First-principles data

VOs (space group Pm3̄m), no spin / r²SCAN / mass density: 14.80 g/cm³ / cohesive energy Ec: 6.70 eV/atom / total density of states (TDOS) at EF: 1.33 per eV per atom
CsMgPdF₅ (space group Pnma) / r2SCAN+rVV10 / mass density: 4.74 g/cm³ / ΔE vs. competing phases: 20 meV/atom / cohesive energy Ec: 4.23 eV/atom
Pd₂HfIn (space group Fm3̄m) / r²SCAN / mass density: 11.99 g/cm³ / ΔE vs. competing phases: -26 meV/atom / cohesive energy Ec: 4.97 eV/atom / total density of states (TDOS) at EF: 0.55 per eV per atom
MnRuRhSb (space group F4̄3m) / r²SCAN / mass density: 10.41 g/cm³ / ΔE vs. competing phases: 13 meV/atom / cohesive energy Ec: 4.75 eV/atom / total density of states (TDOS) at EF: 0.36 per eV per atom